Calculated properties

Calculations on P6/mmm LaCu2(10-10)/F-43m InSb(110) with r2SCAN+rVV10 yield a shortest distance across the interface of 2.50 Å and an interfacial dipole of -0.08 eV.
Calculations on Pm-3m Cu3Au(100) on Pmc21 InGaN2(010) [wurtzite (10-10)] with r2SCAN+rVV10 with HSE06 band edges (remark: this method failed a lab check: a barrier's change between two metals on one substrate) yield an n-type Schottky barrier height of 0.27 eV and a p-type Schottky barrier height of 1.32 eV.
With r2SCAN+rVV10, we obtain for Pnma Ru4Si3(010)/P-3c1 Mg4Nb2O9(0001) (remark: this method failed a lab check: work of separation) a work of separation of 0.77 J/m².
Calculations on C2/c Nb2O5(111)/Fm-3m CaTe(100) with r2SCAN+rVV10 yield a work of separation of 0.58 J/m², a shortest distance across the interface of 2.27 Å and an interfacial dipole of -0.04 eV.
Calculations on an I41/a NbO2(101)/P4/nmm Ba2OTe(001) heterostructure with r2SCAN+rVV10 with HSE06 band edges yield an E_v(film) - E_v(substrate) of 0.71 eV and an E_c(film) - E_c(substrate) of -0.19 eV.
With r2SCAN+rVV10 with HSE06 band edges, we obtain for P63/mmc Lu(0001) on Pa-3 RuTe2(111) (remark: this method failed a lab check: a barrier's change between two metals on one substrate) an n-type Schottky barrier height of -0.34 eV and a p-type Schottky barrier height of 1.04 eV.
With r2SCAN+rVV10, we obtain for Pm-3m TiRe(111)/R-3 MgTiO3(0001) a shortest distance across the interface of 2.03 Å and an interfacial dipole of 1.20 eV.
Calculations on a film of Tl(0001) on ZnWO4(010) with r2SCAN+rVV10 (remark: this method failed a lab check: a work of adhesion's change between two substrates) yield a work of separation of 0.49 J/m², an adhesion energy W_ad (capped at twice the metal's surface energy) of 0.49 J/m² and an equilibrium contact angle of 88 degrees.
Calculations on P21/c La2SiO5(010) on R-3m YOF(0001) with r2SCAN+rVV10 with HSE06 band edges yield an E_v(film) - E_v(substrate) of 0.51 eV and an E_c(film) - E_c(substrate) of 0.09 eV.
With r2SCAN+rVV10 with HSE06 band edges, we obtain for I-42d CuInSe2(110) on F-43m GaAs(110) an E_v(film) - E_v(substrate) of -0.28 eV.
With r2SCAN+rVV10 with HSE06 band edges, we obtain for a P42/m PdS(001)/P-4m2 HgCdTe2(001) [zincblende (100)] heterostructure an E_v(film) - E_v(substrate) of -0.29 eV and an E_c(film) - E_c(substrate) of 0.16 eV.
With r2SCAN+rVV10 with HSE06 band edges, we obtain for a film of Pt(111) on BaO(001) an n-type Schottky barrier height of 2.07 eV.
With r2SCAN with HSE06 band edges, we obtain for GaN(10-10) covered by C49-TiSi2 (remark: this method failed its lab check) an n-type Schottky barrier height of 0.57 eV and a p-type Schottky barrier height of 2.58 eV.
With r2SCAN+rVV10, we obtain for P-3m1 Ta2C(0001) on Imma MgB7(001) a shortest distance across the interface of 2.25 Å and an interfacial dipole of 1.09 eV.
Calculations on Pmmn CuTe(001) on Pmc21 AlInN2(010) [wurtzite (10-10)] with r2SCAN+rVV10 with HSE06 band edges (remark: this method failed a lab check: a barrier's change between two metals on one substrate) yield an n-type Schottky barrier height of 1.35 eV and a p-type Schottky barrier height of 1.17 eV.
Calculations on P-3m1 Nd2O2S(0001) on I4/mmm SrO2(001) with r2SCAN+rVV10 with HSE06 band edges (remark: 4f levels left out) yield an E_v(film) - E_v(substrate) of 0.83 eV and an E_c(film) - E_c(substrate) of 0.01 eV.